Simulation summary

ωB97X-D3(BJ) run on transition state of the gas-phase silylation Ni(tmeda)Cl2 + SiH4 → Ni(tmeda)(SiH3)Cl + HCl, singlet path; tmeda: tetramethylethylenediamine finished: H-Cl distance (forming bond) = 1.80 Å, H-Cl Mayer bond order (forming bond) = 0.30
HISS run on F at an O vacancy near the interface of SiO2 with relaxed Si0.5Ge0.5(001), 0.0 Å deep in a-SiO2, measured from interface 1 (remark: one site in one model; its depth differs with its charge; not checked against measurements) finished: binding energy (positive if bound) relative to a free F atom (charge 0 before and after) = 3.76 eV, binding energy (positive if bound) relative to a free F atom (charge -1 before and after) = 6.76 eV, binding energy (positive if bound) relative to a free F atom (Fermi level at the CBM of Si0.5Ge0.5) = 4.16 eV
transition-state theory with Eckart tunneling on r2SCAN-D4//ωB97X-D3(BJ) run on gas-phase reaction of Rh(hfac)(CO)2 with SiH2Cl2 to give Rh(SiH2Cl)(hfac)Cl(CO)2, hfac: hexafluoroacetylacetonate (remark: the same calculation in ωB97M-V missed its lab check on rates; may be far slower at low pressure) finished: log10 of the rate constant in cm³ molecule⁻¹ s⁻¹ (100 °C, high-pressure limit) = -26.8, log10 of the rate constant in cm³ molecule⁻¹ s⁻¹ (200 °C, high-pressure limit) = -24.4, log10 of the rate constant in cm³ molecule⁻¹ s⁻¹ (300 °C, high-pressure limit) = -22.8, log10 of the rate constant in cm³ molecule⁻¹ s⁻¹ (400 °C, high-pressure limit) = -21.7
DD-r2SCAN run on HZO [Pc], S_O center, at an O site coordinated by 2 Hf and 1 Zr (mean distance 2.11 Å), magnetic moment 0 μB in charge state +2 and 1 μB in charge state +1, metastable configuration in charge state +1 (remark: a lower electronic state was found; one charge is never the lowest (negative U); such values missed their lab check) finished: relaxation energy (charge +2, from the geometry of charge +1) = 2.68 eV, relaxation energy (charge +1, from the geometry of charge +2) = 2.93 eV
r2SCAN run on non-crystalline In–Ga–Zn oxide with [In]:[Ga]:[Zn] = 1:4:1, O atom (bonded to 3 Ga; 3.14 Å from the defect) at interstitial H (charge -1; as H on metal; nearest metals Zn at 1.8 Å, In at 1.9 Å, Ga at 2.9 Å, Zn at 2.9 Å and In at 3.1 Å) (remark: such values missed their lab check; a learned potential made the glass; usually not the lowest form at this charge) finished: quadrupole coupling C_Q of ¹⁷O = 4.19 MHz, field-gradient asymmetry η = 0.81
r2SCAN run on amorphous oxide of Ga and Zn in the atomic ratio 5:1, O atom (bonded to 2 Ga and 1 Zn; 3.40 Å from the defect) at interstitial H (charge -1; as H on metal; nearest metals Ga at 1.6 Å, Ga at 2.6 Å, Ga at 2.7 Å, Ga at 2.8 Å and Zn at 2.9 Å) (remark: such values missed their lab check; a learned potential made the glass; usually not the lowest form at this charge) finished: quadrupole coupling C_Q of ¹⁷O = 5.96 MHz, field-gradient asymmetry η = 0.11
rev-vdW-DF2 run on bilayer of WSiGeN4 (N-Ge-N-W-N-Si-N from the bottom) on WSi2N4 in AbBcBbA CaAbAaC stacking, anion positions in capital letters, lowest plane first, strained to remove the lattice mismatch (remark: not checked against measurements) finished: energy relative to AbBcBbA BcCaCcB stacking = 4.80 meV per unit cell, interlayer spacing between the facing atomic planes = 2.963 Å, electrostatic potential step (vacuum above minus below) = 456.2 mV, interlayer shear mode of rigid layers = 13.6 cm-1, interlayer breathing mode of rigid layers = 26.0 cm-1
r2SCAN+rVV10 run on bare (010)-oriented β-Ga2O3 surface, F atom (bonded to Ga of the surface) of reacted WF6 (split into F5W (on Ga and O) and F (on Ga)), areal coverage of 0.73 per square nanometer (remark: the surface is metastable, as it has a lower form; other products may be lower) finished: bond length F-Ga (to the surface) = 1.75 Å, height above the adsorbate-free surface's top heavy atom = 1.6 Å
one-shot HSE06 on r2SCAN+rVV10 orbitals and geometries run on unsupported 8-cation-layer HfO2 (112) slab cleaved from the tetragonal P42/nmc phase, indexed with a = 3.6 Å, b = 3.6 Å, c = 5.2 Å, coverage of 1 NH3 per 36 Å² on each surface (remark: not checked against measurements; it may have no barrier to the lower form; sensitive to the arrangement of H; only metastable; the k-mesh can miss a band edge) finished: ionisation energy (face with the higher vacuum level) = 6.73 eV, ionisation energy (face with the lower vacuum level) = 6.65 eV, electron affinity (face with the higher vacuum level) = 1.75 eV, electron affinity (face with the lower vacuum level) = 1.67 eV
LAK on r2SCAN geometries run on amorphous In-Ga oxide (In:Ga = 1:2), Ga atom (bonded to 4 O; to 5 O without the defect; 1.86 Å from the defect) at an O vacancy with one H 4.3 Å away (charge +1; as H on metal; the missing O was bonded to 1 In and 2 Ga; the metals nearest to the vacant site are Ga at 1.9 Å, In at 2.0 Å, Ga at 2.3 Å, In at 2.9 Å and Ga at 3.5 Å) (remark: such values missed their lab check; a learned potential made the glass) finished: quadrupole coupling C_Q of ⁷¹Ga = 33.8 MHz
RPBE on r2SCAN geometries run on bare TiN(100), one impact of a neutral 25 eV Ar atom, incident along the normal, aimed at a point 0.1 Å from the middle of the widest gap between the top atoms, on a line that passes 1.40 Å from N at the top and 1.58 Å from N at the top, slab at 0 K, at the moment of the greatest force on the projectile (remark: not checked against measurements; one trajectory, not a mean) finished: potential energy (relative to the slab at rest and the projectile far away) = 15.33 eV
r2SCAN+rVV10 run on hydroxyl-terminated α-Al2O3(0001) (15.3 μ-OH/nm²), band of the torsion of OH bonded to Mo (mixed with the bend of OH bonded to two Al; antisymmetric Al-O stretch of OH bonded to two Al; one mode per cell) at the reacting site after the step O-MoF5* + H2O → O-MoF4(OH)* + HF (earlier: MoF6 binds at O-H and loses F as HF), 1.4 nm² per periodic cell (remark: such values missed their lab check in r2SCAN+rVV10; the product may have lower forms; less sure, as it couples to atoms that were held) finished: harmonic wavenumber = 547 cm-1
r2SCAN on HSE06 geometries run on α-quartz silica [P3_221], S_O-Mg_Si, charge +1, spin 1/2, about C1 symmetry, nucleus: Mg with 4 O at 1.84 to 2.16 Å, part of the defect, 3.45 Å from the atom with the most spin (remark: this charge is never the stable one; the isotropic part lacks core polarization) finished: isotropic ²⁵Mg hyperfine coupling a = 0.71 MHz, axial ²⁵Mg hyperfine coupling b (A∥ = a + 2b) = -0.11 MHz
DD-r2SCAN + one-dimensional multiphonon theory with HSE06 coupling run on ZB gallium arsenide, Au_i center, overall spin moment 1 μB when the defect charge is 0, 0 μB when it is -1, metastable arrangement when it is -1 (remark: one charge is never the lowest (negative U); such values missed their lab check badly, and real capture can be far faster) finished: direct multiphonon capture cross-section at 300 K (electron capture at charge 0) = 4.9e-15 cm²
r2SCAN-D4/SMD//B3LYP-D4 with no outer waters run on aqueous conversion of [Y(NO3)(OH)(H2O)5]⁺ (distorted dodecahedral, singlet, ligand bound by 2 O) to [Y(NO3)(OH)(H2O)6]⁺ (dodecahedral, singlet, ligand bound by 1 O), balanced by liquid water; ligand, in any protonation state: nitrate (remark: not checked against measurements) finished: standard Gibbs energy change at 25 °C = 10.2 kJ/mol
PBEsol + Kubo-Greenwood run on tantalum [Im-3m], randomly located fluorine interstitial defects (F_i), defect-to-lattice-site ratio 12.0:100, frozen ions, orientationally averaged (remark: not checked against measurements; not fully relaxed) finished: residual resistivity = 72.9 μΩ cm, residual resistivity per defect concentration = 6.1 μΩ cm per % of sites